DFT results

When AlPGeS (P3m1) is calculated with LDA, the ΔE_f is -0.49 eV/atom.

When YMg5 (P6/mmm) is calculated with PBEsol, the ΔE_f is 0.02 eV/atom.

We ran rSCAN on CrSrF₆ (P312) (remark: doubtful: it includes the strain energy of another functional's geometry) and found that its ΔE_f is -3.30 eV/atom.

We ran PBEsol on TaWMo2As4 (Amm2) and found that its ΔE_f is -0.28 eV/atom.

When SnAuAg (F4̄3m) is calculated with PBEsol, the ΔE_f is -0.08 eV/atom.

When ZnBaCO₃F₂ (P6₃/m) is calculated with SevenNet-0 (machine-learned potential), the ΔE_f is -2.38 eV/atom.

When ScV3O6 (R3) is calculated with BLYP (remark: doubtful: it includes the strain energy of another functional's geometry), the ΔE_f is -2.80 eV/atom.

When CoRh₇ (Fm3̄m) is calculated with SCAN+rVV10 (remark: not the ground state), the ΔE_f is 0.01 eV/atom.

When Zr₃Nb (Pmm2) is calculated with LDA (remark: doubtful: it includes the strain energy of another functional's geometry), the ΔE_f is 0.08 eV/atom.

We ran r2SCAN+rVV10 on Be₂Li₃NaTe₄ (Cm) and found that its ΔE_f is -0.80 eV/atom.

We ran HSE06 on InAg₃Au₂ (P6̄m2) and found that its ΔE_f is -0.02 eV/atom.

We ran OFR2 on CuAuY₂ (Amm2) (remark: doubtful: it includes the strain energy of another functional's geometry) and found that its ΔE_f is -0.58 eV/atom.

When AlCuRu₂ (P4/mmm) is calculated with r2SCAN, the ΔE_f is -0.16 eV/atom.

When TaTiNbAu (P4mm) is calculated with r2SCAN, the ΔE_f is -0.17 eV/atom.

When Mo₄TaN₅ (Amm2) is calculated with PBEsol, the ΔE_f is -0.67 eV/atom.

When SiN₂ (Pa3̄) is calculated with PBEsol, the ΔE_f is -0.73 eV/atom.